Compound & Symmetry & Functional & Remark & Formation enthalpy [eV/atom] \\
\hline
HfZrZn2Cu2Al2 & P-4m2 & PET-OMAD-S (machine-learned potential) & - & -0.25 \\
Sr₃Ti₂HfO₉ & P-3m1 & HSE06 & - & -3.32 \\
magnesium ditantalate & Imm2 & r²SCAN+rVV10 & doubtful: it includes the strain energy of another functional's geometry & -3.13 \\
CsNaTa₂O₆ & Fm-3m & LDA & - & -2.95 \\
Y₄MgAg & P4/mmm & r²SCAN+SOC & - & -0.12 \\
TaZrWMo & P4mm & SCAN+rVV10 & - & 0.03 \\
NbRu₃ & Pmm2 & PBEsol & - & -0.06 \\
TaNbCSn & P-3m1 & OFR2 & doubtful: it includes the strain energy of another functional's geometry & -0.46 \\